Simulation summary

Formula, Symmetry, Method, Average distance from Bi to its 9 nearest neighbors [Å]
Y₄Zr₄Bi₃Sb, "Amm2, #38", r²SCAN, 3.147